{"formula": "ordered Mg0.25Zn0.75Se", "sg": "P-43m", "case": "substitutional As impurity at the Zn site, ordered phase of the alloy", "xc": "hybrid DFT (HSE06)", "nearest-neighbour As–Se distance, charge state +2 [angstrom]": 2.49, "As displacement from the ideal lattice site, charge state +2 [angstrom]": 0.00, "nearest-neighbour As–Se distance, charge state +1 [angstrom]": 2.56, "As displacement from the ideal lattice site, charge state +1 [angstrom]": 0.01, "nearest-neighbour As–Se distance, charge state 0 [angstrom]": 2.54, "As displacement from the ideal lattice site, charge state 0 [angstrom]": 0.65}